Computed values

LiNiAl2 (Fm-3m, #225), under 4 GPa by MS2 -> density of states N(E) averaged over approximately EF ± 0.2 eV 0.241 states/eV per atom, average Fermi velocity 9.473 10⁵ m/s
ordered Ta0.5Nb0.5P (Pmm2, #25), -2% uniaxial strain parallel to [010] by PBE (remark: doubtful) -> density of states N(E) averaged over approximately EF ± 0.2 eV 0.112 states/eV per atom
ZrPt3Si3Ge (Pm, #6) by PBE -> density of states N(E) averaged over approximately EF ± 0.2 eV 0.444 states/eV per atom
InAlO3 (Pm-3m, #221) by PW91 -> density of states N(E) averaged over approximately EF ± 0.2 eV 0.271 states/eV per atom
BaSrIrO4 (I4mm, #107), shear strain of +4.5% between the [100] and [001] directions by PBE -> density of states N(E) averaged over approximately EF ± 0.2 eV 0.533 states/eV per atom
AlNbO2Se2 (Cmmm, #65) by revPBE -> density of states N(E) averaged over approximately EF ± 0.2 eV 0.386 states/eV per atom
In2BNAs2 (P3m1, #156), under 4.5 GPa by r2SCAN+rVV10 -> density of states N(E) averaged over approximately EF ± 0.2 eV 0.239 states/eV per atom
Mo3ZnN (Pm-3m) by PBE -> density of states N(E) averaged over approximately EF ± 0.2 eV 0.683 states/eV per atom
GeZnSSe (Pmm2, #25) by rSCAN -> density of states N(E) averaged over approximately EF ± 0.2 eV 0.054 states/eV per atom
CrW2CN2 (Amm2), +1% uniaxial strain along [100], other dimensions held by PBEsol -> density of states N(E) averaged over approximately EF ± 0.2 eV 0.480 states/eV per atom, strain energy per atom 2.705 meV/atom, σ (uniaxial, tension positive) 9.254 GPa
NbPF (Cmmm, #65), uniaxial [010] strain of -3.6%, laterally clamped by vdW-DF -> density of states N(E) averaged over approximately EF ± 0.2 eV 0.454 states/eV per atom
RbPbInP2 (P-4m2, #115) by PBE -> density of states N(E) averaged over approximately EF ± 0.2 eV 0.332 states/eV per atom
CoNiO2 (R-3m, #166) by PBEsol -> density of states N(E) averaged over approximately EF ± 0.2 eV 0.606 states/eV per atom, average Fermi velocity 1.438 10⁵ m/s, spin polarization ratio near the Fermi energy -99.15 %, highest spin moment of any atom 2.304 μB
PdNiGe (P4/nmm, #129) by PBE -> density of states N(E) averaged over approximately EF ± 0.2 eV 0.164 states/eV per atom
InAuSb2 (P3m1, #156) by RPBE+D3 -> density of states N(E) averaged over approximately EF ± 0.2 eV 0.539 states/eV per atom, average Fermi velocity 6.381 10⁵ m/s
PdAg5Sn2 (Pmm2, #25) by rSCAN -> density of states N(E) averaged over approximately EF ± 0.2 eV 0.284 states/eV per atom
Mo2CoNiSi2 (R-3m, #166), uniaxial [11-20] strain of +1.5%, laterally clamped by optB88-vdW -> density of states N(E) averaged over approximately EF ± 0.2 eV 0.643 states/eV per atom
Pt3NiSi4 (Pm), -1.5% biaxial strain in the (001) plane by PBE -> density of states N(E) averaged over approximately EF ± 0.2 eV 0.310 states/eV per atom, strain energy per atom 5.620 meV/atom, mean biaxial stress (tension positive) -4.060 GPa
TaSiAs (P4/nmm, #129), +0.5% equibiaxial strain in (001) by PBEsol -> density of states N(E) averaged over approximately EF ± 0.2 eV 0.258 states/eV per atom, strain energy per atom 0.860 meV/atom, mean biaxial stress (tension positive) 1.781 GPa
rhombohedral Bi, -1.5% equibiaxial strain in (0001) by PBEsol -> density of states N(E) averaged over approximately EF ± 0.2 eV 0.117 states/eV per atom, strain energy per atom 3.705 meV/atom, mean biaxial stress (tension positive) -1.139 GPa
LiPdGa6 (P4/mmm, #123), lattice parameters set to CePdGa6 values by MS2 -> density of states N(E) averaged over approximately EF ± 0.2 eV 0.278 states/eV per atom
AsTe (Fm-3m), +1% biaxial strain in the (111) plane, other dimensions held by PBEsol (remark: doubtful) -> density of states N(E) averaged over approximately EF ± 0.2 eV 0.550 states/eV per atom, average Fermi velocity 14.62 10⁵ m/s
HfZr4N5 (I4/m), -1.5% uniaxial strain along [001] by r²SCAN -> density of states N(E) averaged over approximately EF ± 0.2 eV 0.299 states/eV per atom
Cu3Au-type Ni3Mn by PBE -> density of states N(E) averaged over approximately EF ± 0.2 eV 1.045 states/eV per atom, spin polarization ratio near the Fermi energy 10.39 %, highest spin moment of any atom 3.032 μB; vs measured: ordered moment 3.15 μB (for Mn, atomically ordered alloy, approximate value)
In (I41/amd, #141) by PBEsol -> density of states N(E) averaged over approximately EF ± 0.2 eV 0.543 states/eV per atom
Zr2NbCN2 (I4mm, #107) by PBE -> density of states N(E) averaged over approximately EF ± 0.2 eV 0.305 states/eV per atom
MnNiP (P-62m), -1.6% biaxial strain in the (0001) plane by PBE+rVV10L -> density of states N(E) averaged over approximately EF ± 0.2 eV 0.564 states/eV per atom, spin polarization ratio near the Fermi energy -54.13 %, highest spin moment of any atom 2.367 μB
NbMoTe4 (P-6m2) by r2SCAN+rVV10 -> density of states N(E) averaged over approximately EF ± 0.2 eV 0.521 states/eV per atom
SrPd2As2 (I4/mmm), +2% biaxial strain in the (001) plane by PBE (remark: doubtful: the k-mesh, or the interpolation on it, may be too coarse) -> density of states N(E) averaged over approximately EF ± 0.2 eV 0.400 states/eV per atom
IrNiSi4 (R-3m), at 2.5 GPa by WC -> density of states N(E) averaged over approximately EF ± 0.2 eV 0.215 states/eV per atom
FeCo3 (Pmmm, #47) by r²SCAN -> density of states N(E) averaged over approximately EF ± 0.2 eV 0.590 states/eV per atom, average Fermi velocity 4.659 10⁵ m/s, spin polarization ratio near the Fermi energy -58.25 %, highest spin moment of any atom 2.762 μB
Si2CGe (R3m), -0.8% biaxial strain in the (0001) plane by PBEsol -> density of states N(E) averaged over approximately EF ± 0.2 eV 0.221 states/eV per atom